Relaxed structures from a DFT study of Ru(EtCp)2 adsorbed on chlorinated monoclinic HfO2(-111), with 2.3 terminal Cl and 6.9 bridging Cl per nm²

They can include metastable forms and reference structures, such as a clean host or a free molecule. Learned potentials proposed many of the starting structures, and made any amorphous part.

A slab (C14Cl24H18Hf36O60Ru), relaxed in r2SCAN+rVV10 with the first 42 atoms held:
153
Lattice="11.8704 0 0 -4.9449 11.0328 0 0 0 35" pbc="T T F"
Cl 4.511 2.11 5
Cl -1.092 5.788 5.001
Cl 5.171 9.465 5
Cl -0.351 2.509 5.469
Cl 5.913 6.187 5.468
Cl 0.31 9.863 5.469
Cl 7.944 3.608 5.684
Cl 2.34 7.286 5.684
Cl -3.265 10.963 5.684
Cl 7.888 0.628 5.99
Cl 2.283 4.305 5.99
Cl -3.322 7.982 5.99
O 10.39 0.469 7.192
Hf 9.594 2.335 7.177
O 4.785 4.146 7.191
Hf 3.989 6.012 7.177
O -0.821 7.824 7.192
Hf -1.616 9.69 7.177
Hf 3.752 2.41 7.281
Hf -1.853 6.087 7.281
Hf 4.412 9.765 7.281
O 4.139 0.48 7.472
O -1.466 4.158 7.473
O 4.799 7.835 7.473
Hf 6.124 0.074 7.667
Hf 0.519 3.752 7.667
Hf 6.784 7.429 7.666
O 1.78 2.051 7.759
O 8.045 5.729 7.76
O 2.44 9.406 7.759
Hf 0.452 0.42 7.875
Hf 6.717 4.098 7.874
Hf 1.112 7.775 7.874
O 5.896 2.092 8.122
O 0.29 5.77 8.122
O 6.556 9.447 8.122
O -0.585 2.196 8.509
O 5.681 5.873 8.509
O 0.076 9.551 8.509
O 8.383 2.891 8.671
O 2.777 6.569 8.671
O -2.828 10.246 8.671
O 3.759 2.921 9.388
O -1.846 6.599 9.389
O 4.421 10.277 9.388
O 6.624 0.191 9.747
O 1.019 3.868 9.748
O 7.284 7.545 9.748
O 0.229 0.289 9.986
O 6.495 3.968 9.985
O 0.888 7.643 9.986
Hf 5.437 2.033 10.283
Hf -0.167 5.71 10.284
Hf 6.099 9.387 10.284
O 4.191 0.409 10.45
O -1.413 4.087 10.45
O 4.852 7.764 10.451
Hf -0.273 2.315 10.623
Hf 5.992 5.993 10.623
Hf 0.386 9.671 10.622
Hf 8.528 3.479 10.666
Hf 2.922 7.153 10.666
Hf -2.683 10.832 10.668
O 9.672 1.692 10.829
O 4.067 5.368 10.828
O -1.539 9.046 10.828
Hf 8.429 0.062 10.979
Hf 2.824 3.739 10.982
Hf -2.781 7.417 10.982
O 1.754 1.819 11.297
O 8.02 5.498 11.296
O 2.415 9.174 11.289
O 7.239 1.911 11.514
O 1.634 5.585 11.517
O -3.973 9.262 11.517
O 4.497 2.843 11.883
O -1.109 6.519 11.886
O 5.156 10.198 11.884
O -0.124 2.903 12.644
O 6.144 6.585 12.644
O 0.534 10.258 12.639
O 8.848 3.589 12.75
O 3.24 7.262 12.75
O -2.367 10.939 12.751
O 7.975 0.001 13.141
O 2.369 3.677 13.145
O -3.234 7.357 13.149
Hf 1.545 1.675 13.414
Hf 7.813 5.357 13.413
Hf 2.208 9.032 13.403
O 0.203 0.056 13.507
O 6.475 3.742 13.505
O 0.869 7.408 13.505
Hf 7.731 2.025 13.565
Hf 2.128 5.697 13.573
Hf -3.479 9.378 13.575
O 9.714 1.622 13.814
O 4.113 5.3 13.806
O -1.494 8.976 13.812
Hf 4.499 3.367 13.99
Hf -1.103 7.047 13.992
Hf 5.156 10.724 13.99
O 3.46 1.628 14.112
Hf -1.355 3.444 14.138
O -2.143 5.308 14.123
Hf 4.91 7.12 14.138
O 4.122 8.983 14.114
Hf -0.694 10.799 14.139
Cl 5.98 1.473 15.242
Cl 0.382 5.141 15.267
Cl 6.64 8.824 15.271
Cl 0.306 2.163 15.61
Cl 6.578 5.844 15.611
Cl 0.99 9.518 15.585
Cl 8.591 3.258 15.811
Cl 2.99 6.932 15.817
Cl -2.628 10.614 15.804
Cl 3.766 3.66 16.28
Cl -1.8 7.35 16.299
Cl 4.42 11.013 16.294
H 6.683 0.217 17.737
H 6.305 3.485 17.851
H -0.459 9.704 18.179
C 5.787 0.507 18.267
C -0.31 10.723 18.508
H 2.387 9.061 18.572
H 7.535 2.573 18.706
H 4.004 8.35 18.665
C 6.511 2.951 18.789
C 5.579 1.786 18.882
C 3.713 0.461 19.282
C 3.133 8.646 19.253
C 4.293 1.746 19.51
H 2.747 0.129 19.629
H 2.713 7.743 19.7
H 4.01 10.524 19.837
C 6.406 3.931 19.95
H 7.14 4.732 19.85
H 5.417 4.393 19.987
H 3.835 2.553 20.06
C 3.522 9.669 20.314
Ru 5.582 0.208 20.39
H 6.574 3.42 20.9
H 4.269 9.225 20.984
C 2.379 10.174 21.139
H 0.937 8.458 21.208
C 1.193 9.461 21.514
H 7.999 1.205 21.679
C 7.25 0.431 21.761
C 0.398 10.305 22.348
C 6.031 0.513 22.502
H -0.554 10.047 22.787
H 5.694 1.359 23.081

A slab (C14Cl24H18Hf36O60Ru), relaxed in r2SCAN+rVV10 with the first 42 atoms held:
153
Lattice="11.8704 0 0 -4.9449 11.0328 0 0 0 35" pbc="T T F"
Cl 4.511 2.11 5
Cl -1.092 5.788 5.001
Cl 5.171 9.465 5
Cl -0.351 2.509 5.469
Cl 5.913 6.187 5.468
Cl 0.31 9.863 5.469
Cl 7.944 3.608 5.684
Cl 2.34 7.286 5.684
Cl -3.265 10.963 5.684
Cl 7.888 0.628 5.99
Cl 2.283 4.305 5.99
Cl -3.322 7.982 5.99
O 10.39 0.469 7.192
Hf 9.594 2.335 7.177
O 4.785 4.146 7.191
Hf 3.989 6.012 7.177
O -0.821 7.824 7.192
Hf -1.616 9.69 7.177
Hf 3.752 2.41 7.281
Hf -1.853 6.087 7.281
Hf 4.412 9.765 7.281
O 4.139 0.48 7.472
O -1.466 4.158 7.473
O 4.799 7.835 7.473
Hf 6.124 0.074 7.667
Hf 0.519 3.752 7.667
Hf 6.784 7.429 7.666
O 1.78 2.051 7.759
O 8.045 5.729 7.76
O 2.44 9.406 7.759
Hf 0.452 0.42 7.875
Hf 6.717 4.098 7.874
Hf 1.112 7.775 7.874
O 5.896 2.092 8.122
O 0.29 5.77 8.122
O 6.556 9.447 8.122
O -0.585 2.196 8.509
O 5.681 5.873 8.509
O 0.076 9.551 8.509
O 8.383 2.891 8.671
O 2.777 6.569 8.671
O -2.828 10.246 8.671
O 3.76 2.922 9.388
O -1.846 6.599 9.389
O 4.42 10.276 9.389
O 6.624 0.19 9.747
O 1.019 3.868 9.747
O 7.284 7.545 9.748
O 0.229 0.289 9.985
O 6.494 3.966 9.986
O 0.89 7.644 9.985
Hf 5.438 2.031 10.284
Hf -0.168 5.71 10.284
Hf 6.099 9.387 10.284
O 4.191 0.409 10.449
O -1.414 4.087 10.451
O 4.852 7.764 10.451
Hf -0.273 2.315 10.621
Hf 5.993 5.993 10.624
Hf 0.387 9.67 10.622
Hf 8.527 3.477 10.667
Hf 2.923 7.155 10.667
Hf -2.683 10.832 10.667
O 9.672 1.691 10.828
O 4.067 5.368 10.829
O -1.538 9.046 10.827
Hf 8.429 0.061 10.982
Hf 2.824 3.738 10.982
Hf -2.782 7.417 10.982
O 1.754 1.82 11.295
O 8.02 5.497 11.297
O 2.414 9.175 11.296
O 7.238 1.908 11.516
O 1.634 5.586 11.517
O -3.972 9.264 11.516
O 4.494 2.837 11.885
O -1.109 6.521 11.883
O 5.157 10.197 11.885
O -0.123 2.905 12.641
O 6.142 6.583 12.644
O 0.538 10.264 12.641
O 8.843 3.584 12.749
O 3.241 7.265 12.751
O -2.366 10.944 12.75
O 7.976 0.001 13.146
O 2.371 3.678 13.147
O -3.237 7.355 13.147
Hf 1.546 1.677 13.412
Hf 7.811 5.354 13.414
Hf 2.206 9.034 13.413
O 0.207 0.059 13.509
O 6.47 3.736 13.506
O 0.869 7.414 13.506
Hf 7.73 2.022 13.571
Hf 2.128 5.701 13.569
Hf -3.479 9.376 13.574
O 9.717 1.621 13.807
O 4.112 5.301 13.808
O -1.491 8.976 13.796
Hf 4.498 3.369 13.994
Hf -1.105 7.047 13.991
Hf 5.159 10.724 13.993
O 3.457 1.629 14.13
Hf -1.354 3.442 14.133
O -2.14 5.305 14.109
Hf 4.912 7.121 14.14
O 4.121 8.984 14.119
Hf -0.695 10.798 14.135
Cl 5.983 1.466 15.267
Cl 0.379 5.146 15.257
Cl 6.64 8.827 15.271
Cl 0.317 2.173 15.61
Cl 6.583 5.849 15.609
Cl 0.967 9.52 15.606
Cl 8.581 3.262 15.795
Cl 2.982 6.936 15.813
Cl -2.627 10.589 15.797
Cl 3.799 3.687 16.291
Cl -1.824 7.338 16.286
Cl 4.434 11.03 16.289
H 2.511 1.585 17.654
H -0.038 0.448 17.998
H 0.601 4.58 17.977
H 10.356 2.738 18.184
H 9.363 5.043 18.395
H -4.138 9.998 18.393
C 2.492 1.424 18.72
H 8.124 3.813 18.692
C -4.556 10.915 18.832
C 0.557 4.441 19.046
C 9.059 4.237 19.066
C 10.15 3.167 19.171
H 5.382 10.057 19.298
C 1.507 0.672 19.439
H 4.298 2.558 19.406
C 3.441 1.948 19.65
H 9.795 2.342 19.794
C -0.463 3.725 19.753
H 2.39 5.514 19.759
C 6.215 10.536 19.815
H 8.863 4.677 20.046
C 1.506 4.94 19.99
Ru 1.476 2.767 20.086
H 10.781 0.388 20.329
H 6.584 9.842 20.572
C 1.856 0.749 20.827
C 3.045 1.531 20.957
C -0.131 3.791 21.145
C 1.077 4.537 21.292
H 1.315 0.289 21.64
H 3.552 1.764 21.88
H -0.71 3.353 21.946
H 1.58 4.757 22.222
